First-principles data

r²SCAN run on tetragonal Ba5In2Sn in #140 finished: shortest In–In bond length = 2.82 Å, minimum barium–indium bond distance d_min = 3.68 Å, minimum barium–tin bond distance d_min = 3.79 Å
r²SCAN run on tetragonal ScTaGe in #139 finished: shortest Ta–Ta bond length = 2.76 Å, minimum tantalum–germanium bond distance d_min = 2.79 Å, minimum scandium–germanium bond distance d_min = 2.82 Å
r2SCAN+rVV10 run on Tl3La2HoSe6 in C2/m finished: minimum holmium–selenium bond distance d_min = 2.86 Å, minimum lanthanum–selenium bond distance d_min = 3.00 Å, minimum thallium–selenium bond distance d_min = 3.28 Å
r²SCAN run on orthorhombic Ti3Sb2 in #62 finished: minimum titanium–antimony bond distance d_min = 2.76 Å
r²SCAN run on rhombohedral Cs2TiPo3O12 in #166 finished: minimum titanium–oxygen bond distance d_min = 1.95 Å, minimum polonium–oxygen bond distance d_min = 1.99 Å, minimum cesium–oxygen bond distance d_min = 3.20 Å
r2SCAN+rVV10 run on monoclinic RbTaS3 in #11 finished: minimum tantalum–sulfur bond distance d_min = 2.21 Å, minimum rubidium–sulfur bond distance d_min = 3.39 Å
r²SCAN run on orthorhombic AgCrHfSe4 in #74 finished: minimum silver–selenium bond distance d_min = 2.57 Å, minimum chromium–selenium bond distance d_min = 2.58 Å, minimum hafnium–selenium bond distance d_min = 2.67 Å
r2SCAN+rVV10 run on triclinic AuTa2F12 in #2 finished: minimum tantalum–fluorine bond distance d_min = 1.84 Å, minimum gold–fluorine bond distance d_min = 2.11 Å
r²SCAN run on cubic YCoGa3 in #221 finished: minimum cobalt–gallium bond distance d_min = 2.61 Å, minimum yttrium–gallium bond distance d_min = 2.91 Å
r²SCAN run on GdAg2Si2 in I4/mmm finished: shortest Si–Si bond length = 2.29 Å, minimum silver–silicon bond distance d_min = 2.59 Å, minimum gadolinium–silicon bond distance d_min = 3.16 Å
r²SCAN run on trigonal La2Au7Al12 in #147 finished: minimum gold–aluminum bond distance d_min = 2.58 Å, minimum lanthanum–gold bond distance d_min = 3.28 Å
r2SCAN+rVV10 run on trigonal MgRuCl6 in #162 finished: minimum ruthenium–chlorine bond distance d_min = 2.34 Å, minimum magnesium–chlorine bond distance d_min = 2.48 Å
r2SCAN+rVV10 run on rhombohedral RbLaNb6Cl18 in #146 finished: minimum niobium–chlorine bond distance d_min = 2.45 Å, minimum lanthanum–chlorine bond distance d_min = 2.77 Å, minimum rubidium–chlorine bond distance d_min = 3.39 Å
r²SCAN run on tetragonal Ca2Pd3SnGe4 in #115 finished: minimum palladium–germanium bond distance d_min = 2.43 Å, minimum tin–germanium bond distance d_min = 2.72 Å, minimum calcium–germanium bond distance d_min = 3.20 Å
r²SCAN run on tetragonal BaPdZnSn2 in #119 finished: minimum palladium–tin bond distance d_min = 2.72 Å, minimum zinc–tin bond distance d_min = 2.72 Å, minimum barium–tin bond distance d_min = 3.65 Å
r2SCAN+rVV10 run on monoclinic C6H18I4N2Pb in #14 finished: minimum nitrogen–hydrogen bond distance d_min = 1.03 Å, minimum hydrogen–carbon bond distance d_min = 1.09 Å, minimum hydrogen–iodine bond distance d_min = 2.60 Å, minimum lead–iodine bond distance d_min = 3.19 Å